DFT results

Crystal; System; Functional; Remark; Mean distance from the doped site to its 4 nearest neighbours [Å]
wurtzite cuprous iodide; substitutional tellurium impurity at the iodine site (Te_I), sublattice concentration 1/18; PBE; doubtful; 2.510